DFT results

With LAK on r²SCAN geometries, we obtain for a Zn atom (bonded to 4 O; 3.66 Å from the defect) at an O vacancy holding two H (charge +2; as one H on metal and a hydroxyl; the missing O was bonded to 1 In and 3 Zn; nearest metals Zn at 1.7 Å, Zn at 2.2 Å, Zn at 2.2 Å, In at 2.5 Å and Zn at 3.0 Å) in amorphous In-Ga-Zn-O (In:Ga:Zn = 2:1:3) (remark: such values missed their lab check; a learned potential made the glass) a quadrupole coupling C_Q of ⁶⁷Zn of 29.9 MHz.
Calculations on Ta on Si's site in beta-Si3N4 (P63/m) (net spin 1 μB at charge -2 and 0 μB at charge -3) with HISS (remark: such values missed their lab check) yield a vertical photoionization energy (electron release from charge -3) of 2.32 eV and a vertical emission energy if radiative (hole capture at charge -3) of 4.30 eV.
With ωB97X-D3(BJ), we obtain for gaseous AlH(SMe)⁻ (singlet, anion of: hydrido(methanethiolato)aluminium) a Al-H distance (center to ligand) of 1.682 Å, a Al-S distance of 2.291 Å and a H-Al-S angle of 91 degrees.
With rev-vdW-DF2, we obtain for Cu(acac)2 adsorbed on Al-terminated θ-CuAl2(001) precovered with 2.7 C2H5 per nm² (1.83 nm² cell, acac: acetylacetonate) (remark: the surface itself rearranges; a bond is so stretched that an adsorbate may be little more than its pieces; it may split as it lands) a shortest bond from adsorbate Cu to surface Cu of 2.40 Å, a shortest bond from adsorbate Cu to surface Al of 2.43 Å, a shortest bond from adsorbate C to surface Al of 2.12 Å, a shortest bond from adsorbate O to surface Al of 1.80 Å, a longest C-C bond length within the adsorbate of 1.53 Å and a longest C-O bond length within the adsorbate of 1.51 Å.
With RPBE, we obtain for O diffusion along the Σ5 (310)[001] symmetric tilt grain boundary in fcc Rh (remark: the same calculation in r2SCAN missed its lab check) an activation energy including any defect formation (along [001]) of 0.62 eV, an activation energy including any defect formation (along [1-30]) of 0.61 eV, an activation energy in the easiest direction minus the bulk's of -0.72 eV and an activation energy in the easiest direction minus the bulk's, plus the segregation energy of -1.99 eV.
Calculations on the elementary step Mo(PF3)5* + * → Mo(PF3)4* + PF3* on Si-terminated Mo3Si(110) with optB88-vdW//rev-vdW-DF2 (remark: the same calculation in rev-vdW-DF2 missed its lab check; a ligand is bound by another atom than usual) yield an activation barrier from the adsorbed reactant of 0.01 eV.
With scalar-relativistic CCSD(T), we obtain for an isolated pair of neutral Ba and Pb atoms (lowest electronic state found, relative to the separate atoms) (remark: not checked against measurements) an interaction energy (1.1 Å apart) of 258.1 eV.
Calculations on Mo(C6H6)(CO)* → Mo(C6H6)* + CO* on Mo(110) precovered with 8.0 O atoms/nm² (surface cell area 1.12 nm²) with rev-vdW-DF2 (remark: the barrier may be too high, as the path starts above the reactants' lowest state; the layer rearranges into a higher form than its reference, and a lower one may exist) yield a Mo-C distance in the transition state (breaking bond) of 2.39 Å, a magnitude of the transition state's imaginary frequency (rigid slab) of 54 cm-1, a net Bader charge on the adsorbate in the transition state of 0.12 e and a zero-point correction to the forward barrier of 0.03 eV.